Computed values

| crystal | method | remark | result |
|---|---|---|---|
| NH2NH adsorbed on Ru(10-15) | RPBE//rev-vdW-DF2 | the same calculation in rev-vdW-DF2 missed its lab check | E$_{f}$ (vs. NH$_{3}$(g), H$_{2}$(g)) 0.94 eV |
| CH on Mo(111) | optB88-vdW//rev-vdW-DF2 | the same calculation in rev-vdW-DF2 missed its lab check | E$_{f}$ (vs. CH$_{4}$(g), H$_{2}$(g)) 0.63 eV |